tetragonal ordered PbTe0.25S0.25Se0.5 (space group I4/mmm) by DFT-PBEsol => ΔEf -0.47 eV atom⁻¹
monoclinic GeSiAs2O (space group Cc) by PBE+D3(BJ) (remark: doubtful: it includes the strain energy of another functional's geometry) => ΔEf -0.51 eV atom⁻¹